## hcp Ru, interstitial H diffusion, path: the lowest for long-range travel along one line
DFT (PBEsol) results
remark: this method missed its lab check
migration volume ΔVm = ∂Em/∂P: 1.0 Å3
∂Em/∂ε_biax in the (001) plane, tensile strain positive: -79 meV/%
strain derivative of the migration barrier for uniaxial stress along [100] (tensile strain positive): -29 meV/%

## an isolated pair of neutral N and Na atoms, lowest electronic state found, the interaction energy over the bare nuclei's repulsion
scalar-relativistic r2SCAN results
remark: not checked against measurements
screening function Φ(R = 0.3 Å): 0.229
screening function Φ(R = 0.35 Å): 0.187
screening function Φ(R = 0.4 Å): 0.152
screening function Φ(R = 0.45 Å): 0.123
screening function Φ(R = 0.5 Å): 0.0999
screening function Φ(R = 0.6 Å): 0.0668